## amorphous Si3N4 with 4.3 NH2 and 4.3 NH per nm², HfCl4 adsorbed on a full inhibitor layer of acetic acid (bound by AcOH + NH2* → C2H3O2* + NH3; 4.3 per nm²), less one molecule per cell,, 1.16 nm² cell
transition-state theory on rev-vdW-DF2//r²SCAN+rVV10 results
remark: not checked against measurements; one patch of a glass that a learned potential made; the slab has a lower form; with estimated vibrations
Arrhenius desorption activation energy of the intact molecule at 250 °C: 1.75 eV
log10 k_des (k_des in s⁻¹) for desorption of the intact molecule at 150 °C: -3.8
log10 k_des (k_des in s⁻¹) for desorption of the intact molecule at 250 °C: 0.2
log10 k_des (k_des in s⁻¹) for desorption of the intact molecule at 350 °C: 2.9

## clean (110) surface of tungsten, HfI4 adsorbed on a full inhibitor layer of butylphosphonic acid (bound by BuPO3H2 → PC4H10O3* + ½ H2; 5.4 per nm²), less one molecule per cell,, 1.48 nm² supercell
transition-state theory on r²SCAN+rVV10 results
remark: not checked against measurements; the reference layer relaxed to a lower form; with estimated vibrations
Arrhenius desorption activation energy of the intact molecule at 250 °C: 0.51 eV
log₁₀ of the Arrhenius prefactor for desorption of the intact molecule, in s⁻¹, at 250 °C: 17.8
log10 k_des (k_des in s⁻¹) for desorption of the intact molecule at 150 °C: 11.7
log10 k_des (k_des in s⁻¹) for desorption of the intact molecule at 250 °C: 12.9

## clean (110) surface of molybdenum, MoCl5 adsorbed on a full inhibitor layer of N,N-dimethylaniline (bound by PhNMe2 → C8H10N* + ½ H2; 2.0 per nm²), less one molecule per cell,, 1.54 nm² supercell
transition-state theory on r²SCAN+rVV10 results
remark: not checked against measurements; with estimated vibrations
Arrhenius desorption activation energy of the intact molecule at 400 °C: 6.63 eV
log₁₀ of the Arrhenius prefactor for desorption of the intact molecule, in s⁻¹, at 400 °C: 18.1
log10 k_des (k_des in s⁻¹) for desorption of the intact molecule at 250 °C: -45.9
log10 k_des (k_des in s⁻¹) for desorption of the intact molecule at 400 °C: -31.6
log10 k_des (k_des in s⁻¹) for desorption of the intact molecule at 550 °C: -22.6

## amorphous SiO2 with 4.1 OH per nm², HfCl4 adsorbed on a full inhibitor layer of tris(dimethylamino)(methyl)silane (bound by SiMe(NMe2)3 + H* → SiC5H15N2* + C2H7N; 1.4 per nm²), 1.45 nm² cell
transition-state theory on HSE06-D3(BJ)//r²SCAN+rVV10 results
remark: not checked against measurements; one patch of a glass that a learned potential made; the slab has a lower form; with estimated vibrations
Arrhenius desorption activation energy of the intact molecule at 250 °C: 0.84 eV
log10 k_des (k_des in s⁻¹) for desorption of the intact molecule at 150 °C: 7.2
log10 k_des (k_des in s⁻¹) for desorption of the intact molecule at 250 °C: 9.2
log10 k_des (k_des in s⁻¹) for desorption of the intact molecule at 350 °C: 10.4

## hydroxylated ZrO₂(1̄11) in the monoclinic phase, with 4.5 bridging OH/nm², bis(ethylcyclopentadienyl)ruthenium adsorbed on a full inhibitor layer of trimethoxy(propyl)silane (bound by Si(nPr)(OMe)3 + H* → SiC5H13O2* + CH4O; 2.3 per nm²), less one molecule per cell,, 1.33 nm² supercell
transition-state theory on rev-vdW-DF2//r²SCAN+rVV10 results
remark: not checked against measurements; with estimated vibrations
Arrhenius desorption activation energy of the intact molecule at 250 °C: 0.91 eV
log10 k_des (k_des in s⁻¹) for desorption of the intact molecule at 150 °C: 7.4
log10 k_des (k_des in s⁻¹) for desorption of the intact molecule at 250 °C: 9.5
log10 k_des (k_des in s⁻¹) for desorption of the intact molecule at 350 °C: 10.9

## amorphous Al₂O₃ surface with an OH density of 7.2 nm⁻², Mo(CO)6 adsorbed on a full inhibitor layer of benzotriazole (bound by benzotriazole + OH* → C6H4N3* + H2O; 3.6 per nm²), less one molecule per cell,, 1.11 nm² supercell
transition-state theory on optB88-vdW//r²SCAN+rVV10 results
remark: not checked against measurements; one patch of a glass that a learned potential made; the slab has a lower form; with estimated vibrations
Arrhenius desorption activation energy of the intact molecule at 250 °C: 0.79 eV
log10 k_des (k_des in s⁻¹) for desorption of the intact molecule at 150 °C: 7.0
log10 k_des (k_des in s⁻¹) for desorption of the intact molecule at 250 °C: 8.8
log10 k_des (k_des in s⁻¹) for desorption of the intact molecule at 350 °C: 10.0

## amorphous HfO₂ surface with an OH density of 6.7 nm⁻², tetrakis(dimethylamido)hafnium adsorbed on a full inhibitor layer of hexamethyldisilazane (bound by SiMe3(NHSiMe3) + H* → SiC3H9* + SiC3H11N; 2.5 per nm²), less one molecule per cell,, 1.19 nm² supercell
transition-state theory on HSE06-D3(BJ)//r²SCAN+rVV10 results
remark: not checked against measurements; one patch of a glass that a learned potential made; with estimated vibrations
Arrhenius desorption activation energy of the intact molecule at 250 °C: 1.11 eV
log10 k_des (k_des in s⁻¹) for desorption of the intact molecule at 150 °C: 5.9
log10 k_des (k_des in s⁻¹) for desorption of the intact molecule at 250 °C: 8.4
log10 k_des (k_des in s⁻¹) for desorption of the intact molecule at 350 °C: 10.1

## Cu2O(100) with 5.6 bridging OH per nm² (a model of copper's native oxide), (1,3-cyclohexadiene)(p-cymene)ruthenium adsorbed, 1.43 nm² cell
transition-state theory on r²SCAN+rVV10 results
remark: not checked against measurements; crowded by its periodic images
Arrhenius desorption activation energy of the intact molecule at 250 °C: 1.20 eV
log₁₀ of the Arrhenius prefactor for desorption of the intact molecule, in s⁻¹, at 250 °C: 18.2
log10 k_des (k_des in s⁻¹) for desorption of the intact molecule at 150 °C: 3.9
log10 k_des (k_des in s⁻¹) for desorption of the intact molecule at 250 °C: 6.7
log10 k_des (k_des in s⁻¹) for desorption of the intact molecule at 350 °C: 8.5
log10 k_des (k_des in s⁻¹) for desorption of the intact molecule at 450 °C: 9.8